{"compound": "bilayer of GaSe-type GaInTe2 (Te-In-Ga-Te from the bottom) on GaSe-type GaInTe2 (Te-Ga-In-Te from the bottom) in AbbA AccA stacking", "system": "atomic planes listed from the bottom, A/B/C for anions and a/b/c for cations", "method": "rev-vdW-DF2", "remark": "not checked against measurements; sensitive to the choice of valence shells", "energy relative to AbbA BaaB stacking [meV per unit cell]": 92.19, "interlayer spacing between the facing atomic planes [Å]": 4.104}
{"compound": "bilayer of GaSe-type In2SSe (S-In-In-Se from the bottom) on GaSe-type In2SSe (Se-In-In-S from the bottom) midway between AbbA BaaB and AbbA CbbC stacking", "system": "atomic planes listed from the bottom, A/B/C for anions and a/b/c for cations", "method": "r2SCAN+rVV10", "remark": "not checked against measurements", "energy relative to AbbA BaaB stacking [meV per unit cell]": 24.47, "interlayer spacing between the facing atomic planes [Å]": 3.133}